{"compound": "wurtzite AlN", "space_group": "P63mc", "system": "Ca on Al's site next to interstitial H, charge -1, spin 1/2, about Cs symmetry, nucleus: N with 4 Al at 1.90 to 1.94 Å, 2.29 Å from the atom with the most spin", "method": "HSE06", "remark": "this charge is never the stable one", "¹⁴N HFC principal value Aii (lowest in magnitude) [MHz]": 7.09, "principal component of A(¹⁴N) with the second-largest magnitude [MHz]": 7.13, "¹⁴N hyperfine A-tensor eigenvalue with the largest absolute value [MHz]": 16.9, "core spin-polarisation contribution to the ¹⁴N Fermi contact term [MHz]": -2.94}
{"compound": "wurtzite GaN", "space_group": "P63mc", "system": "W on Ga's site, charge +2, spin 1/2, about Cs symmetry, nucleus: N with 1 W at 1.93 Å and 3 Ga at 2.01 to 2.03 Å, 1.93 Å from the atom with the most spin", "method": "HSE06", "¹⁴N HFC principal value Aii (lowest in magnitude) [MHz]": 1.82, "principal component of A(¹⁴N) with the second-largest magnitude [MHz]": -4.95, "¹⁴N hyperfine A-tensor eigenvalue with the largest absolute value [MHz]": -5.34, "core spin-polarisation contribution to the ¹⁴N Fermi contact term [MHz]": -0.81}